{"formula": "V2Mo2O11", "sg": "R-3m", "xc": "r²SCAN+U", "formation enthalpy [eV/atom]": -2.00}
{"formula": "TiGeAs", "sg": "P4/nmm", "xc": "r2SCAN", "formation enthalpy [eV/atom]": -0.58}
{"formula": "In3O2", "sg": "P-3m1", "xc": "r2SCAN", "formation enthalpy [eV/atom]": -1.19}
{"formula": "LiRu2Ir2Pd", "sg": "P4/mmm, No. 123", "xc": "r2SCAN", "formation enthalpy [eV/atom]": 0.06}